- Ta8Re4Au3 (I4/mmm): r2SCAN formation enthalpy -0.25 eV per atom